β-Ga2O3 (space group C2/m), F on O's site next to Fe on Ga's site, charge 0, spin 2, on the O site with 3 Ga at a mean 1.91 Å and the Ga site with 6 O at a mean 2.00 Å, about C1 symmetry, nucleus: Fe with 5 O at 1.98 to 2.19 Å and 1 F at 2.26 Å, part of the defect and with the most spin
functional: PBEsol on HSE06 geometries
remark: transition-metal guests' couplings missed their lab check; the orbital term is left out, and may be large
isotropic component of the ⁵⁷Fe A tensor: -16.4 MHz
anisotropic ⁵⁷Fe hyperfine coupling constant b (A∥ = a + 2b): 4.84 MHz